Calculated properties

DFT-r2SCAN run on Cs2AgZn2F7 [I4/mmm, tetragonal] finished: dNN(Zn–F) = 1.95 Å, dNN(Ag–F) = 2.80 Å, dNN(Cs–F) = 2.94 Å
r2SCAN+rVV10 run on TlBaTaS4 [P2_1/m, monoclinic] finished: dNN(Ta–S) = 2.26 Å, dNN(Ba–S) = 3.15 Å, dNN(Tl–S) = 3.31 Å
r2SCAN+U+rVV10 run on Cs3Cu2Cl7 [Ccce] finished: dNN(Cu–Cl) = 2.24 Å, dNN(Cs–Cl) = 3.46 Å
DFT-r2SCAN run on MoNi4Ru [Cmcm] finished: closest Ni–Ni contact distance = 2.33 Å, dNN(Mo–Ru) = 2.49 Å
DFT-r2SCAN run on NiZn2 [Cmcm] finished: dNN(Ni–Zn) = 2.54 Å, closest Zn–Zn contact distance = 2.55 Å
DFT-r2SCAN run on Ti2CuGa [P4/mmm] finished: dNN(Ti–Cu) = 2.69 Å, closest Ga–Ga contact distance = 2.79 Å
DFT-r2SCAN run on Nb6O13 [C2/m, monoclinic] finished: dNN(Nb–O) = 1.76 Å
r2SCAN+rVV10 run on C15H19NO2S [P-1, triclinic] finished: dNN(C–H) = 1.08 Å, closest C–C contact distance = 1.39 Å, dNN(C–N) = 1.45 Å, dNN(O–S) = 1.45 Å
DFT-r2SCAN run on ZrMn4Al [F-43m, cubic] finished: closest Mn–Mn contact distance = 2.48 Å, dNN(Mn–Al) = 2.94 Å, dNN(Zr–Mn) = 2.94 Å
DFT-r2SCAN run on K4ReO5 [I4] finished: dNN(Re–O) = 1.76 Å, dNN(K–O) = 2.61 Å
DFT-r2SCAN run on Na3LaU2N6 [C2/m, monoclinic] finished: dNN(U–N) = 2.01 Å, dNN(Na–N) = 2.45 Å, dNN(La–N) = 2.51 Å
DFT-r2SCAN run on CaHf2Ir2 [I4/mmm, tetragonal] finished: closest Ir–Ir contact distance = 2.59 Å, dNN(Hf–Ir) = 2.67 Å, dNN(Ca–Ir) = 3.40 Å
DFT-r2SCAN run on Cu2AsSe2S [Cmc2_1, orthorhombic] finished: dNN(As–S) = 2.23 Å, dNN(Cu–S) = 2.23 Å, dNN(Cu–Se) = 2.37 Å
DFT-r2SCAN run on Rb2K3TeO6 [C2/m, monoclinic] finished: dNN(Te–O) = 1.94 Å, dNN(K–O) = 2.63 Å, dNN(Rb–O) = 2.82 Å
DFT-r2SCAN run on EuYNi2Ge4 [Amm2, orthorhombic] finished: dNN(Ni–Ge) = 2.28 Å, dNN(Y–Ge) = 3.11 Å, dNN(Eu–Ge) = 3.14 Å
DFT-r2SCAN run on Tl2PtF5 [Immm, orthorhombic] finished: dNN(Pt–F) = 1.98 Å, dNN(Tl–F) = 2.74 Å
DFT-r2SCAN run on MgAgSn [I4/mmm] finished: dNN(Mg–Ag) = 2.83 Å, closest Sn–Sn contact distance = 3.02 Å
r2SCAN+U run on Sr2MnHfO6 [Fm-3m, cubic] finished: dNN(Mn–O) = 1.90 Å, dNN(Hf–O) = 2.05 Å, dNN(Sr–O) = 2.79 Å
DFT-r2SCAN run on zinc (Zn) [C2/m, monoclinic] finished: closest Zn–Zn contact distance = 2.58 Å
DFT-r2SCAN run on MgZnMn4S8 [C2/m, monoclinic] finished: dNN(Mn–S) = 2.37 Å, dNN(Zn–S) = 2.51 Å, dNN(Mg–S) = 2.55 Å
DFT-r2SCAN run on Pt5InGe [P4/mmm, tetragonal] finished: dNN(Pt–Ge) = 2.52 Å, dNN(Pt–In) = 2.82 Å
r2SCAN+rVV10 run on Fr2AgAsI6 [Fm-3m, cubic] finished: dNN(As–I) = 2.87 Å, dNN(Ag–I) = 2.96 Å, dNN(Fr–I) = 4.13 Å
DFT-r2SCAN run on SrNi3Zn2 [P6/mmm, hexagonal] finished: dNN(Ni–Zn) = 2.45 Å, dNN(Sr–Zn) = 3.04 Å
DFT-r2SCAN run on Ag2AuSn4 [C2/m, monoclinic] finished: dNN(Au–Sn) = 2.80 Å, closest Ag–Ag contact distance = 2.85 Å